Calculations on an O atom (bonded to 2 In, 1 Ga and 1 Zn; 2.81 Å from the defect) at an O vacancy holding two H (charge +2; as one H on metal and a hydroxyl; the missing O was bonded to 2 In and 1 Zn; nearest metals In at 2.0 Å, In at 2.3 Å, Zn at 2.7 Å, Ga at 3.4 Å and Ga at 3.6 Å) in InGaZnO₄ with an amorphous structure with LAK on r2SCAN geometries (remark: such values missed their lab check; a learned potential made the glass; the structure isn't a minimum in HSE06) yield a ¹⁷O quadrupolar coupling constant C_Q of 2.85 MHz.
Calculations on an O atom (bonded to 3 In; to 3 In and 1 Zn without the defect; 3.31 Å from the defect) at an O vacancy holding one H (charge -1; as H on metal; the missing O was bonded to 1 In and 2 Zn; nearest metals Zn at 1.9 Å, Zn at 2.2 Å, In at 2.4 Å, In at 2.8 Å and Zn at 3.1 Å) in amorphous 2:1:3 indium-gallium-zinc oxide with HSE06 on r2SCAN geometries (remark: such values missed their lab check; a learned potential made the glass; it may ionize in a larger cell; metals trap two of the electrons, and in HSE06 such forms are almost never as stable as charge +1) yield a ¹⁷O quadrupolar coupling constant C_Q of 4.78 MHz.